We ran DFT-r2SCAN on Ba3Cr2O8 (space group R-3m) (remark: doubtful: it includes the strain energy of another functional's geometry) and found that its E_form is -2.7 eV per atom. We ran GFN1-xTB (tight binding) on Ga2AlP3 (space group P3m1) (under uniaxial strain of -1% in the [0001] direction) and found that its E_strained − E_unstrained is 0.790 meV/atom and its uniaxial normal stress (compression negative) is -1.173 GPa. When Ge2Y2O5 (space group P-3m1) is calculated with rVV10, the mean atomic volume is 15 Å3/atom. When Sn2SbBr (space group P-6m2) (at the lattice parameters of Sn2SbCl) is calculated with DFT-PBEsol, the average DOS within approximately ±0.2 eV of the Fermi level is 0.117 states/eV per atom, the νH is 0.377, the isotropic aggregate VP is 3.284 km/s, the polycrystalline transverse sound velocity is 1.458 km/s and the elastic Debye temperature θD is 158.7 K. We ran DFT (LDA) on SrFe2ZrO6 (space group P4/mmm) (at 6 GPa) and found that its unit-cell edge length a is 3.628 angstrom, its cell parameter along the c axis is 7.310 angstrom, its mass per unit volume is 6.672 g/cc, its average nearest-neighbour interatomic distance is 1.958 angstrom, its shortest center-to-vertex distance in the O coordination polyhedron is 1.814 angstrom and its maximum distance from O to its first-shell neighbors is 1.841 angstrom. When MnAlSn (space group P4/nmm) is calculated with SevenNet-l3i5 (machine-learned potential), the C44 is 27.14 GPa, the νH is 0.240, the isotropic aggregate VP is 4.301 km/s, the polycrystalline transverse sound velocity is 2.514 km/s and the elastic Debye temperature θD is 322.2 K. We ran PBE+U on Na2CrOF4 (space group Cmcm) and found that its E_form is -2.8 eV per atom. We ran TPSS on ordered Rb0.5Li0.5TaO3 (space group Cmmm) (at the lattice parameters of KLiTa2O6) and found that its calculated band gap is 2.3 eV. When CdZnTe2 (space group P3m1) is calculated with PET-OMAD-S (machine-learned potential), the mean atomic volume is 31 Å3/atom. When Cr3PO7 (space group R3m) is calculated with MACE-MPA-0 (machine-learned potential), the bulk modulus K is 141 GPa. When B2 HfCo is calculated with DFT-r2SCAN (remark: not the ground state), the average DOS within approximately ±0.2 eV of the Fermi level is 0.390 states/eV per atom, the average band velocity magnitude at EF is 5.718 10⁵ m/s, the electron spin polarization in an energy window around EF is 63.50 %, the VRH shear modulus G is 85.67 GPa, the Young's modulus (Voigt–Reuss–Hill average) is 216.7 GPa and the C11 is 274.6 GPa. When zinc-blende Si0.5Sn0.5 is calculated with DFT-r2SCAN, the mean atomic volume is 27 Å3/atom.